Calculated properties

We ran r²SCAN+rVV10 on the reaction Ti-O + NH3 → Ti-NH2 + H-O of one molecule with one Ti-O bond in TiSi2O6 (amorphous) (at one 1.93 Å bond picked as typical, with the attacked Ti bonded to 5 O, and the leaving O to 3 Ti at angles of 92° and 128° to the bond, in the product) (remark: a learned potential made the glass; other bonds change too) and found that its distance between the attacked Ti and the leaving O is 4.22 Å, its Ti(attacked)–N(molecule) distance is 2.14 Å, its internuclear distance r from the transferred H to the N of the attacking molecule is 3.45 Å and its distance between the leaving-group oxygen and the transferring hydrogen is 0.97 Å.